First-principles data

According to r2SCAN, NiPtSi2 (space group P21/m) has a shear modulus of 86 GPa and a Young's modulus of 224 GPa. According to r2SCAN, triclinic HfY<sub>7</sub>Si<sub>8</sub>O<sub>28</sub> (space group P1) has a shear modulus of 65 GPa and a Young's modulus of 170 GPa. According to r²SCAN+rVV10, UC₅O₆N₂H₂ (space group C2/c) has a shear modulus of 20 GPa and a Young's modulus of 49 GPa. According to r²SCAN+rVV10, GaSiO3 (space group P-31m) has a shear modulus of 79 GPa and a Young's modulus of 203 GPa. According to r2SCAN, trigonal BaSi<sub>2</sub> (space group P-3m1) has a shear modulus of 42 GPa and a Young's modulus of 100 GPa. According to r2SCAN, tetragonal Ni<sub>4</sub>LiO<sub>5</sub> (space group I4/m) has a shear modulus of 97 GPa and a Young's modulus of 248 GPa. At the r²SCAN+rVV10 level, monoclinic Ta<sub>4</sub>BS<sub>5</sub> (space group C2/m) shows a shear modulus of 70 GPa and a Young's modulus of 169 GPa. At the r²SCAN+rVV10 level, tetragonal HgMgS<sub>2</sub> (space group P-4m2) shows a shear modulus of 16 GPa and a Young's modulus of 45 GPa. According to r2SCAN, tetragonal GaPt<sub>3</sub> (space group P4/mbm) has a shear modulus of 70 GPa and a Young's modulus of 191 GPa. At the r2SCAN level, cubic Mo<sub>2</sub>Gd<sub>2</sub>O<sub>7</sub> (space group Fd-3m) shows a shear modulus of 86 GPa and a Young's modulus of 225 GPa. At the r²SCAN+rVV10 level, orthorhombic MoBiO<sub>4</sub> (space group Cmcm) shows a shear modulus of 67 GPa and a Young's modulus of 173 GPa. At the r2SCAN level, CaMg6Zn2 (space group P4/mmm) shows a shear modulus of 16 GPa and a Young's modulus of 43 GPa. At the r²SCAN+rVV10 level, rhombohedral Ta<sub>4</sub>TiS<sub>10</sub> (space group R3m) shows a shear modulus of 30 GPa and a Young's modulus of 75 GPa. At the r²SCAN+rVV10 level, Pr2CuGe3 (space group Fmmm) shows a shear modulus of 65 GPa and a Young's modulus of 157 GPa. At the r2SCAN level, rhombohedral W<sub>3</sub>V<sub>3</sub>Si<sub>2</sub> (space group R32) shows a shear modulus of 153 GPa and a Young's modulus of 384 GPa. At the PBEsol level, monoclinic Nb<sub>6</sub>C<sub>5</sub> (space group C2/m) shows a shear modulus of 174 GPa and a Young's modulus of 427 GPa. At the r²SCAN+rVV10 level, Kurrol's salt (NaPO3) (space group P21/c) shows a shear modulus of 25 GPa and a Young's modulus of 62 GPa. At the r2SCAN level, KNaMg2Si4O10F2 (space group C2/m) shows a shear modulus of 29 GPa and a Young's modulus of 76 GPa. At the PBEsol level, rhombohedral GaTi<sub>6</sub>C (space group R-3) shows a shear modulus of 56 GPa and a Young's modulus of 147 GPa. According to r2SCAN, orthorhombic Cd<sub>3</sub>Y<sub>2</sub>Si (space group Pmc2<sub>1</sub>) has a shear modulus of 44 GPa and a Young's modulus of 108 GPa. At the r²SCAN+D4 level, monoclinic CdC<sub>4</sub>N<sub>2</sub>H<sub>14</sub>Br<sub>4</sub> (space group P2<sub>1</sub>/c) shows a shear modulus of 8 GPa and a Young's modulus of 21 GPa. At the r2SCAN level, FeAsTe (space group P21/c) shows a shear modulus of 99 GPa and a Young's modulus of 232 GPa. According to r²SCAN+U, MgNiSiO4 (space group Pnma) has a shear modulus of 85 GPa and a Young's modulus of 214 GPa. At the r²SCAN+rVV10 level, rhombohedral Co<sub>10</sub>Ba<sub>3</sub>O<sub>17</sub> (space group R-3m) shows a shear modulus of 53 GPa and a Young's modulus of 139 GPa. At the r2SCAN level, monoclinic Sc<sub>4</sub>SiTe<sub>3</sub> (space group P2/c) shows a shear modulus of 41 GPa and a Young's modulus of 101 GPa. According to r2SCAN, Mg2Pt2Ga (space group P-3m1) has a shear modulus of 39 GPa and a Young's modulus of 104 GPa. According to r²SCAN+rVV10, cubic Rh<sub>3</sub>HfB (space group Pm-3m) has a shear modulus of 115 GPa and a Young's modulus of 298 GPa. At the r2SCAN level, hexagonal SnAlNb<sub>4</sub>C<sub>2</sub> (space group P-6m2) shows a shear modulus of 100 GPa and a Young's modulus of 253 GPa. At the r²SCAN+rVV10 level, Ba4Sb2O (space group I4mm) shows a shear modulus of 21 GPa and a Young's modulus of 53 GPa. According to r²SCAN+rVV10, trigonal Mg<sub>3</sub>Se<sub>2</sub>S (space group P-3m1) has a shear modulus of 51 GPa and a Young's modulus of 124 GPa. At the r²SCAN+U+rVV10 level, rhombohedral CrCuO<sub>2</sub> (space group R-3m) shows a shear modulus of 56 GPa and a Young's modulus of 153 GPa. According to r2SCAN, tetragonal ZnCdCu<sub>4</sub>Ge<sub>2</sub>S<sub>8</sub> (space group P-42m) has a shear modulus of 33 GPa and a Young's modulus of 87 GPa.